Computed values

At the r²SCAN level, the Zn(In) defect (site 2 of 4) in In7P5As2 (I-4m2, tetragonal) (site fraction 1/14) shows a cell length a of 4.174 angstrom, a lattice constant c of 41.87 angstrom, an average nearest-neighbor distance at the 4-coordinate dopant site of 2.444 angstrom and a ΔV_atom/V_atom of -1.754 %. At the rVV10 level, a 2D form of Hf2SnS6 (P-31m, trigonal) (1 ML) shows a formation energy per atom of -1.2 eV per atom. At the PBEsol level, La4Au2Ag3(10-10) (P-3m1, trigonal) (8.8 Å thick film) shows a N(E) within ~0.2 eV of EF of 0.829 states/eV per atom. According to r²SCAN+D3(BJ), the (010) surface of GaAl4PAs4 (Imm2) (10.0 Å film) has an ionization potential of 5.6 eV.